Calculated properties

According to HSE06+D3, In(TeO3)F (space group P21/c) has an enthalpy of formation of -1.58 eV atom⁻¹.
At the r2SCAN level, a neutral Cu vacancy in AgCuCdSnSe4 (space group I-4) shows a M_tot(with vacancy) − M_tot(pristine) of 0.00 μB.
According to HSE06, PtGd2BaO5 (space group P4/mbm) has a computed direct gap E_g^dir of 4.04 eV and a computed E_g^SOC of 3.77 eV.
At the r2SCAN level, Mn5Si3O12 (space group C2/c) shows a shear modulus of 57 GPa and an elastic modulus (E) of 151 GPa.
According to HSE06, ZnAgSmP2 (space group P3m1) (remark: 4f levels left out) has a computed direct gap E_g^dir of 1.26 eV.
According to r²SCAN+rVV10, double perovskite UMgBa2O6 has a magnetization M of 0.00 Bohr magnetons per atom.
At the HSE06 level, ZnErCsTe3 (space group Cmcm) shows a crystal density of 5.64 g/cm³ and an energy relative to the most stable decomposition products of -25 meV/atom. In the lab, ZnErCsTe3 (Cmcm) shows a density of 5.916 g/cm³ (orthorhombic, 153 K, calculated from X-ray cell).
According to r²SCAN+rVV10, rock salt CaSe(111) (space group Fm-3m) (remark: may be polar) has a surface energy of 2.54 J m⁻².
According to r2SCAN, Mg2Na2O3 (space group P21/c) has a shear modulus of 41 GPa and an elastic modulus (E) of 105 GPa.
At the r2SCAN level, Cu2Si (space group Fm-3m) shows an enthalpy of formation of 0.07 eV atom⁻¹.
According to PBEsol, Zr7Pd16Ga8Sn (space group Fm-3m) has an enthalpy of formation of -0.71 eV atom⁻¹.
According to HSE06, Cu2InGaO4 (space group P-3m1) has a magnetization M of 0.00 Bohr magnetons per atom.
At the r²SCAN+rVV10 level, VCo2Te2 (space group Pnma) shows an energy barrier for interlayer sliding of 1.59 meV/Å² and an interlayer sliding barrier (at the harder gap if there are two) of 1.59 meV/Å².
According to r2SCAN, interstitial F in Ti2HfC3 (space group Immm) (remark: with one C atom pushed out of its site) has a volume change on inserting one F atom of 10.1 Å³.
According to HSEsol, Sn15Mg16GeAs16P16 (space group C2) has a volume per atom of 25.5 Å³ per atom.
At the r2SCAN level, Cr2C (space group Pnnm) shows a magnetization M of 0.00 Bohr magnetons per atom.